DFT results

* MoSSe (P3̄m1): GFN1-xTB (tight binding) (remark: doubtful: it relaxed to a cell whose proportions differ from the given one's by over 8%) ΔE vs. P6̄m2 order 24.99 meV per atom